Formula & Case & Functional & Remark & Result \\
\hline
dissociation step cyclo[C(CH$_{2}$CH$_{3}$)(SiH)CHCHCHCH]_ads → CpEt_ads + SiH_ads on the NiSi$_{2}$(111) slab terminated by Si & - & optB88-vdW//rev-vdW-DF2 & the same calculation in rev-vdW-DF2 missed its lab check; no saddle, as the path falls straight to the products & energy barrier of the proposed pathway from the adsorbed reactant 0.44 eV \\
c-boron monoarsenide & $\mathrm{N_{As}}$, q = -1, S = 1/2, N relaxed off-site, no electron-phonon scattering, defect density 1e20 cm⁻³ & PBEsol (partly with r²SCAN force constants) + T-matrix and Boltzmann transport & the same calculation in r2SCAN missed its lab check on dopants that give free carriers; leaves out scattering by the defect's spin or reorientation; from a small supercell, whose images affect the defect strongly & 200 K lattice thermal conductivity 190 W/(m·K); 400 K lattice thermal conductivity 115 W/(m·K); 600 K lattice thermal conductivity 90.9 W/(m·K) \\
beta-trisilicon tetranitride & $\mathrm{P_{N}}$, q = 0, 3-fold coordinated N site, host N–Si bond lengths 1.73–1.74 Å & r2SCAN meta-GGA & - & mean Bader charge on 2 Si atoms at 3.4 Å from the defect centre 3.08 e; mean Bader charge on 2 Si atoms at 4.2 Å from the defect centre 3.09 e; q$_{Bader}$(N) for one atom 4.8 Å from the defect center -2.31 e \\
tetragonal (P42/nmc) ZrO$_{2}$ co-doped with Al on 6.25% and Ga on 6.25% of the cation sites, with compensating vacancies on 3.12% of the O sites & cell and ions relaxed to zero stress, single Zr$_{28}$Al$_{2}$Ga$_{2}$O$_{62}$ SQS cell & r²SCAN+rVV10 & the tetragonal cell is distorted, and is tetragonal only on average & effective coordination number of Al 4.8; mean interatomic distance from Al to its bonded neighbors 1.860 angstrom; effective coordination number of Zr 6.6; mean interatomic distance from Zr to its bonded neighbors 2.144 angstrom; effective coordination number of Ga 4.5; mean interatomic distance from Ga to its bonded neighbors 1.907 angstrom \\
reaction MoCl$_{4}$(g) + 4 SiH$_{4}$(g) → MoSi$_{2}$(s) + 2 SiCl$_{2}$(g) + 8 H$_{2}$(g) & - & r²SCAN+rVV10//rev-vdW-DF2 & this method missed its lab check, putting depositions too far uphill & ΔE$_{el}$ for the reaction -0.84 eV; reaction free energy ΔG(T = 200 °C, p$_{i}$ = 1 bar for each gas) -3.75 eV; reaction free energy ΔG(T = 300 °C, p$_{i}$ = 1 bar for each gas) -4.30 eV; reaction free energy ΔG(T = 400 °C, p$_{i}$ = 1 bar for each gas) -4.85 eV \\
an isolated pair of neutral Ca and Bi atoms & lowest electronic state found, spin-unrestricted & scalar-relativistic r²SCAN & - & ⟨S²⟩ value at R = 1.3 Å 0.75; ⟨S²⟩ value at R = 1.4 Å 0.75; ⟨S²⟩ value at R = 1.5 Å 0.75; ⟨S²⟩ value at R = 1.6 Å 0.75; ⟨S²⟩ value at R = 1.8 Å 0.75; ⟨S²⟩ value at R = 2 Å 0.75 \\
5-layer WSe$_{2}$ with AbA BcB AbA CaC AbA stacking & atomic planes listed from the bottom, A/B/C for anions and a/b/c for cations & DFT-LDA & not checked against measurements & vdW gap d$_{vdW}$ between layers 1 and 2 from the bottom (atomic plane to atomic plane) 3.078 angstrom; vdW gap d$_{vdW}$ between layers 2 and 3 from the bottom (atomic plane to atomic plane) 3.085 angstrom; vdW gap d$_{vdW}$ between layers 3 and 4 from the bottom (atomic plane to atomic plane) 3.088 angstrom; vdW gap d$_{vdW}$ between layers 4 and 5 from the bottom (atomic plane to atomic plane) 3.081 angstrom \\
a-Al$_{2}$O$_{3}$ (7.2 OH/nm²) & H2O adsorbed on a full inhibitor layer of acetylacetone (enol) (bound by Hacac + OH* → C5H7O2* + H2O; 3.6 per nm²), 1.11 nm² of surface per supercell & r²SCAN+rVV10 & one patch of a glass that a learned potential made; the slab has a lower form & change in surface dipole moment per simulation cell upon adsorption (positive when its positive end faces outward) -0.03 e Å; zero-point energy correction to the adsorption energy 0.11 eV \\